Q: What does r2SCAN+rVV10 give for a film of Pt(110) [Fm3̄m] on PbPo(110) [Fm3̄m], lattice match 2?
A: The shortest nearest-neighbor distance across the interface is 2.68 Å and the interface dipole is 1.46 eV.

Task: estimate the r2SCAN+rVV10 result for a film of LaZn(100) [Pm3̄m] on BaTiF₆(101̄0) [R3̄m].
Answer: shortest nearest-neighbor distance across the interface 2.39 Å and interface dipole -1.37 eV